Calculated properties

Q: What does TASK give for a (101) slab of BaCaAsF in No. 129 (t_film = 8.4 Å) (remark: doubtful: the cells may differ in a second way, such as a distortion that only some of them made, so their differences needn't come from the stated change)?
A: The electron affinity is 0.37 eV.

Q: What does r²SCAN give for CaNi3Sb2 in No. 12?
A: The shortest interatomic distance is 2.319 Å.